DFT results

- Si dangling bond (backed by two Ge and one O) with Sb in place of the Si near the interface of HfO2/SiO2 on Si0.75Ge0.25(001) strained to Si, interface 4: lower (001) face of Si0.75Ge0.25 abutting SiO2, 0.4 Å into Si0.75Ge0.25: r2SCAN meta-GGA (remark: one site in one model; not checked against measurements) passivation reaction energy (negative if exothermic) exchanging atoms with rhombohedral Sb and Si (Fermi level at mid-gap of Si0.75Ge0.25) -0.07 eV
- gaseous HfI3, name: hafnium triiodide: B2GP-PLYP-D3(BJ)//ωB97X-D3(BJ) (remark: not checked against measurements; a ground state's spin is unsure; probably a little low, as the bonds to iodine come out too short) vertical detachment energy of the anion 1.45 eV
- hydroxylated rutile SnO2(110), with 4.7 terminal OH and 4.7 bridging OH per nm², band of the O-H stretch of weakly hydrogen-bonded OH bonded to Sn (6 modes per cell), 1.3 nm² per periodic cell: DFT (PBEsol) (remark: not checked against measurements; rough, from few k-points) IIR per cell (in-plane, x + y) 790 km/mol
- a-Si3N4 with an areal density of 4.3 per nm² for NH2 and 4.3 per nm² for NH, reaction C2H2N3* + H2 → triazole + H* at a full inhibitor layer of 1,2,4-triazole (bound by triazole + NH2* → C2H2N3* + NH3; 3.4 per nm²), in-plane cell area 1.16 nm²: ωB97M-V//r²SCAN+rVV10 (remark: r2SCAN+rVV10 missed its lab check on layers' densities and losses; its edge-sharing tetrahedra may be unusually reactive; one patch of a glass that a learned potential made; the slab has a lower form) transition-state energy relative to the adsorbed state 3.35 eV, transition-state energy relative to the separated reactants 3.21 eV, ΔE_rxn (separated reactants → separated products) 0.93 eV